First-principles data

monoclinic HfO2 (P21/c), S on O's site, on the O site with 3 Hf neighbours at a mean 2.08 Å, net spin 0 μB at charge +4 and 1 μB at charge +3, in a metastable form at charge +3 | r²SCAN (remark: it has rearranged away from the named sites; the same atoms are lower as another defect; one charge is never the lowest (negative U); the host also self-traps holes; such energies were too low in their lab check) | vertical optical transition energy for hole ionization at q = +4: 3.00 eV